Simulation summary

ZnO (P63mc) with Nb on 1.39% of the Zn sites (5.9×10²⁰ cm⁻³), periodic array of neutral dopants, at the undoped r2SCAN lattice, site symmetry m, no spin-orbit coupling by TASK on r²SCAN geometries (remark: not checked against measurements; another form is close in energy, and other methods may prefer it) => first moment of the lowest majority-spin Nb d conduction-band level above the VBM 2.48 eV, Ed,min − EV for the lowest majority-spin Nb d level in the conduction band 2.48 eV, top of the lowest Nb d level in the majority-spin channel of the conduction band above the valence band maximum 2.49 eV, occupied fraction of the lowest Nb d-derived majority-spin level inside the conduction band 100 %, fraction on Nb of the lowest Nb d level in the majority-spin conduction band 76 %